First-principles data

When Li2CoTiO4 [P1] (Cm order) is calculated with PBE, the maximum site-projected spin moment is 2.453 μB and the relative energy vs. C2/m ordering is 12.08 meV/atom. We ran PBEsol on Al4CuMgO8 [F-43m] (+1% uniaxial strain along [001]) and found that its maximum site-projected spin moment is 0.608 μB, its strain energy per atom is 0.282 meV/atom and its applied uniaxial stress (σ > 0 for tension) is 1.143 GPa. When Ni20B6Sn3 [Fm-3m] (-3% uniaxial strain along [111]) is calculated with r2SCAN, the maximum site-projected spin moment is 0.066 μB, the strain energy per atom is 7.581 meV/atom and the applied uniaxial stress (σ > 0 for tension) is -8.007 GPa. When Ba4AgV3O12 [Im-3m] is calculated with r2SCAN, the maximum site-projected spin moment is 0.000 μB. We ran HSE06 on TiCaLiH6 [F-43m] and found that its maximum site-projected spin moment is 0.741 μB. We ran PBEsol+U on HfV3O8 [Pmmm] and found that its maximum site-projected spin moment is 1.078 μB. We ran r2SCAN on Sc2Cr2O7 [I41/amd] and found that its maximum site-projected spin moment is 2.070 μB. We ran LDA (VWN) on CoCeO3 [R-3c] and found that its maximum site-projected spin moment is 0.750 μB.